Simulation summary

[SevenNet-l3i5 (machine-learned potential)] Co1 Pd1 Si4 (P4/mmm, No. 123) (remark: doubtful: it relaxed to a cell whose proportions differ from the given one's by over 8%): mean atomic volume = 14.4 Å³ per atom